{"compound": "MoSi2-type Au2Al", "system": "Pd_Al, 1 in 9", "method": "WC", "density of states within about 0.4 eV of the Fermi level [states/eV per atom]": 0.278}
{"compound": "orthorhombic Ni2PtAg5", "space_group": "Cmmm", "method": "r2SCAN", "density of states within about 0.4 eV of the Fermi level [states/eV per atom]": 0.938, "shear modulus (Hill average) [GPa]": 37.52, "Young's modulus (Hill average) [GPa]": 103.0, "energy of mixing from Pt3Ag5 and Ni3Ag5 in the Cmmm structure [meV/atom]": -11.17, "Poisson's ratio (Hill average)": 0.372, "longitudinal speed of sound in a polycrystal [km/s]": 3.993}
{"compound": "Y6In2NO", "space_group": "Fm-3m", "system": "S substituting for N, 25% S", "method": "HISS", "density of states within about 0.4 eV of the Fermi level [states/eV per atom]": 0.435}
{"compound": "monoclinic Ba2CaYTe4", "space_group": "P2/m", "system": "Ca_Y^{×}, 32-atom cell", "method": "r2SCAN+SOC", "density of states within about 0.4 eV of the Fermi level [states/eV per atom]": 0.275}
{"compound": "fluorite-type PtIn2", "system": "Sn_Pt, 1 in 8", "method": "LDA", "density of states within about 0.4 eV of the Fermi level [states/eV per atom]": 0.384}
{"compound": "orthorhombic TiMo5IrAg", "space_group": "Pmm2", "system": "Pb_Ag, 1 in 4", "method": "r2SCAN+SOC", "density of states within about 0.4 eV of the Fermi level [states/eV per atom]": 0.924}
{"compound": "tetragonal Nb3Pd2", "space_group": "I4/mmm", "system": "B_i^{×}, 25-atom cell", "method": "r2SCAN", "density of states within about 0.4 eV of the Fermi level [states/eV per atom]": 0.680}
{"compound": "orthorhombic Pd2B", "space_group": "Pnnm", "system": "Mg_Pd, 1 in 16", "method": "MS0", "density of states within about 0.4 eV of the Fermi level [states/eV per atom]": 0.244}
{"compound": "Cr7Ge", "space_group": "Im-3m", "system": "far pair", "method": "PBEsol", "remark": "doubtful", "density of states within about 0.4 eV of the Fermi level [states/eV per atom]": 0.801, "spin polarisation near the Fermi level [%]": -22.88, "net spin moment of the cell [μB]": 4.476, "largest spin moment on one atom [μB]": 1.153, "interaction energy of the pair (negative for attraction) [eV]": 0.718}
{"compound": "tetragonal CoPt9Ni2", "space_group": "P4/mmm", "method": "r2SCAN", "density of states within about 0.4 eV of the Fermi level [states/eV per atom]": 1.072, "spin polarisation near the Fermi level [%]": -35.14, "largest spin moment on one atom [μB]": 2.298}
{"compound": "La5Sn3O", "space_group": "P63/mcm", "system": "Bi substituting for Sn, 1 in 12", "method": "PBEsol", "density of states within about 0.4 eV of the Fermi level [states/eV per atom]": 0.707}
{"compound": "tetragonal Pt5GaAs", "space_group": "P4/mmm", "system": "H_i^{×}, 28-atom cell", "method": "r2SCAN", "density of states within about 0.4 eV of the Fermi level [states/eV per atom]": 0.288}